Interstitial H complexed with Al at the Si position in α-quartz silicon(IV) oxide (charge -1, spin 1/2, about C1 symmetry, nucleus: O with 2 Si at 1.60 to 1.61 Å, 2.34 Å from the atom with the most spin) was studied in r2SCAN on HSE06 geometries (remark: this charge is never the stable one; in a test radical the isotropic part was over 25% off the all-electron value), where its isotropic ¹⁷O hyperfine coupling a equals -34.3 MHz and its axial ¹⁷O hyperfine coupling b (A∥ = a + 2b) equals -4.58 MHz.
Interstitial Cu in monoclinic hafnium(IV) oxide (charge +2, spin 1/2, about Ci symmetry, nucleus: O with 1 Cu at 1.90 Å and 3 Hf at 2.14 to 2.20 Å, 1.9 Å from the atom with the most spin, mean of 2 alike) was studied in r2SCAN on HSE06 geometries (remark: in a test radical the isotropic part was over 25% off the all-electron value), where its isotropic ¹⁷O hyperfine coupling a equals -35.9 MHz and its axial ¹⁷O hyperfine coupling b (A∥ = a + 2b) equals -18.6 MHz.
Within DD-PBE0 on HSE06 geometries, an O vacancy complexed with N at the O position in alpha-aluminum(III) oxide (charge 0, spin 1/2, about C1 symmetry, nucleus: O with 4 Al at 1.85 to 1.97 Å, 3.26 Å from the atom with the most spin) is found to have an isotropic ¹⁷O hyperfine coupling a of -14.4 MHz, an axial ¹⁷O hyperfine coupling b (A∥ = a + 2b) of -2.98 MHz, a quadrupole coupling eQVzz/h of ¹⁷O of 2.27 MHz and a net spin on the atom (in its Voronoi cell) of 0.022 electrons.